* monoclinic Ca5VO6 (C2/m, No. 12): Boltzmann equation in the hybrid HSE06 (remark: without scattering by spins) HSE06 anisotropy ratio (max/min) of the lattice thermal conductivity at 300 K 1.16, HSE06 lattice thermal conductivity along the least conductive direction at 300 K 14.84 W/mK, orientationally averaged κ_ph at T = 300 K from the BTE with HSE06 force constants 15.87 W/mK
* L-Mg2NF: r2SCAN theoretical min. direct gap 2.98 eV
* cubic Y3AlN (Pm-3m, No. 221), (2 1 0) facet: r2SCAN WF 3.17 eV
* monoclinic ZrSe3 (P21/m, No. 11): HSE06 assured HSE06 hole DOS effective mass 0.90 m_e, average effective mass of holes parallel to the layers from HSE06 0.389 m_e
* Ag5Zn4Al (P4/mmm), (105) surface: r2SCAN WF 4.62 eV
* triclinic Ca10InNb5O24 (P-1, No. 2), start: r²SCAN, carriers: electrons: G0W0 from r2SCAN G0W0 electron effective mass along the lightest direction 0.81 m_e, assured electron DOS mass m_de from one-shot GW 2.29 m_e, electron Fermi-surface complexity factor from one-shot GW 2.8, assured Fermi surface complexity factor for electrons from G0W0 2.3
* monoclinic La3Mg2TaO9 (P21/c, No. 14): HSE06 formation enthalpy -3.29 eV per atom
* BaSnGe3O9 (P-6c2): r2SCANh net magnetic moment μ 0.00 μB per atom
* tetragonal GdV2O4 (I41/amd, No. 141): r2SCAN Λ_50 at 300 K (phonon BTE, r2SCAN) 31.6 nm, proportion of heat-carrying phonon scattering due to four-phonon interactions in an r2SCAN BTE calculation at 300 K 8.2 %, lattice thermal conductivity enhancement on isotopic purification at 300 K (r2SCAN) 0.64 %
* tetragonal Sc2SiTe (I41/amd, No. 141), (0 0 1) facet: r2SCAN WF 4.18 eV
* La4Ti3O12 (R-3): r2SCAN r2SCAN Boltzmann-transport lattice thermal conductivity κ_l along the best-conducting direction at 300 K 2.88 W/mK
* tetragonal Mn7InN2 (P4/mmm, No. 123): r2SCAN formation enthalpy -0.32 eV per atom
* tetragonal ThRu2Si2 (I4/mmm, No. 139): r2SCAN theoretical E_g 0.00 eV
* orthorhombic Ba2ZnS3 (Pnma, No. 62), (1 0 2) facet: r2SCAN surface formation energy 0.61 J m⁻²
* orthorhombic Cu2ZnSiSe4: HSE06 with independent particles, at long wavelengths Δn(ω→0) (IPA on HSE06 bands) 0.062, independent-particle refractive index n(λ → ∞) from the HSE06 band structure 2.59
* monoclinic Tl5NdS4 (C2/m, No. 12): HSEsol formation enthalpy -0.83 eV per atom